transition-state theory on optB88-vdW//r2SCAN+rVV10 predicts that H2 adsorbed on amorphous SiO2 with 4.1 OH per nm², carrying the product of O-H* + Ru(tmm)(CO)3 → O-Ru(CO)3(tmm·H)* (1.45 nm² cell) (remark: not checked against measurements; one patch of a glass that a learned potential made; the slab has a lower form) has a log10(k$_{des}$/s⁻¹) for molecular desorption at 150 °C of 12.9, a log10(k$_{des}$/s⁻¹) for molecular desorption at 250 °C of 13.0, a log10(k$_{des}$/s⁻¹) for molecular desorption at 350 °C of 13.1 and a log10(k$_{des}$/s⁻¹) for molecular desorption at 450 °C of 13.1.